Simulation summary

TmFe4Si2 (Pnnm) by r²SCAN => bulk modulus 144 GPa
Br6 Cd1 In1 Np1 (#163) by r2SCAN+U => electrons per atom (filled shells, Np 5f) 4.2, band centre from the valence band top (filled shells, Np 5f) -0.41 eV, electrons per atom (filled shells, Br 4p) 5.4, band centre from the valence band top (filled shells, Br 4p) -2.44 eV
monoclinic SiAs by r2SCAN+rVV10 shifted to the HSE06 gap => refractive index at 589 nm (at 35° from c) 3.53, refractive index at 589 nm (at 52° from a) 3.59, refractive index at 589 nm (along b) 3.67
Ag12 Ba2 Sb7 (#147) by r²SCAN => states at the Fermi level per eV per atom of its element (Ba 5d) 0.24, states at the Fermi level per eV per atom of its element (Ag 4d) 0.084, states at the Fermi level per eV per atom of its element (Sb 5s) 0.027, states at the Fermi level per eV per atom of its element (Sb 5p) 0.67